Calculated properties

Task: estimate the r²SCAN+DMFT at 600 K with a fixed double counting result for CoOs in Pmma, no. 51.
Answer: sensitivity of the electrical resistivity to a factor-of-ten decrease in the assumed scattering rate 79 %

Q: What does r²SCAN+DMFT at 600 K with a fixed double counting give for TaMn3 in P3m1?
A: The sensitivity of the electrical resistivity to a factor-of-ten decrease in the assumed scattering rate is 14 %, the thermoelectric power factor S²σ of the paramagnetic phase at 600 K from DMFT is 0.2 μW/(cm K²) and the paramagnetic-state electron thermal conductivity at 600 K from dynamical mean-field theory is 13.3 W m-1 K-1.

Q: What does r²SCAN+DMFT at 600 K give for CrTi4N5 in I4/mmm?
A: The sensitivity of the electrical resistivity to a factor-of-ten decrease in the assumed scattering rate is 53 %.

Q: What does r²SCAN+DMFT at 600 K with J = 0.3 eV and a fixed double counting give for Fe5Ga2Si in R-3m (j: 0.3, double counting: fixed, bands: r2scan, kelvin: 600)?
A: The sensitivity of the electrical resistivity to a factor-of-ten decrease in the assumed scattering rate is 71 %.

Task: estimate the r²SCAN+DMFT at 600 K with a fixed double counting result for Fe7Ni5 in P4/mmm, no. 123 (double counting: fixed, bands: r2scan, kelvin: 600).
Answer: sensitivity of the electrical resistivity to a factor-of-ten decrease in the assumed scattering rate 7 %, thermoelectric power factor S²σ of the paramagnetic phase at 600 K from DMFT 0.1 μW/(cm K²) and paramagnetic-state electron thermal conductivity at 600 K from dynamical mean-field theory 18.7 W m-1 K-1

Task: estimate the r²SCAN+DMFT at 600 K with a fixed double counting result for NiCrTe4 in C2/m.
Answer: sensitivity of the electrical resistivity to a factor-of-ten decrease in the assumed scattering rate 64 %

Q: What does r²SCAN+DMFT at 600 K with a fixed double counting give for Fe2Ga3Ge in Fd-3m, no. 227?
A: The sensitivity of the electrical resistivity to a factor-of-ten decrease in the assumed scattering rate is 70 %.

Task: estimate the r²SCAN+DMFT at 600 K result for layered perovskite Sr2RuO4.
Answer: sensitivity of the electrical resistivity to a factor-of-ten decrease in the assumed scattering rate 37 % and paramagnetic-state electron thermal conductivity at 600 K from dynamical mean-field theory 6.1 W m-1 K-1

Q: What does r²SCAN+DMFT at 600 K with a fixed double counting give for LaFe4Al8 in I4/mmm, no. 139?
A: The sensitivity of the electrical resistivity to a factor-of-ten decrease in the assumed scattering rate is 19 % and the paramagnetic-state electron thermal conductivity at 600 K from dynamical mean-field theory is 11.9 W m-1 K-1.

Task: estimate the r²SCAN+DMFT at 600 K with a fixed double counting result for CsCl-type MnHg.
Answer: sensitivity of the electrical resistivity to a factor-of-ten decrease in the assumed scattering rate 3 %, thermoelectric power factor S²σ of the paramagnetic phase at 600 K from DMFT 14.1 μW/(cm K²) and paramagnetic-state electron thermal conductivity at 600 K from dynamical mean-field theory 10.7 W m-1 K-1

Task: estimate the r²SCAN+DMFT at 600 K with a fixed double counting result for fcc Fe23B6.
Answer: sensitivity of the electrical resistivity to a factor-of-ten decrease in the assumed scattering rate 7 %, thermoelectric power factor S²σ of the paramagnetic phase at 600 K from DMFT 0.0 μW/(cm K²) and paramagnetic-state electron thermal conductivity at 600 K from dynamical mean-field theory 16.0 W m-1 K-1

Task: estimate the r²SCAN+DMFT at 600 K with a fixed double counting result for Mn6RuRh in P4/mmm.
Answer: sensitivity of the electrical resistivity to a factor-of-ten decrease in the assumed scattering rate 4 %, thermoelectric power factor S²σ of the paramagnetic phase at 600 K from DMFT 0.0 μW/(cm K²) and paramagnetic-state electron thermal conductivity at 600 K from dynamical mean-field theory 13.0 W m-1 K-1